The etch step (*Ge)(*Si)(*SiCl)SiCl + HCl(g) → (*Ge)(*SiCl)SiCl2 + *SiH (HCl breaking the Si-Si back bond; Ge in place of one of the site's Si neighbours) on Cl-terminated Si(100)-(2×1) (one Cl per dimer atom) (simulation cell of 1.18 nm²) was studied in HSE06-D3(BJ)//r2SCAN+rVV10 with a ωB97M-V cluster correction (remark: not checked against measurements), where its reactant adsorption energy (negative if bound) equals -0.15 eV and its product energy minus the sum of the isolated reactant energies equals 0.06 eV.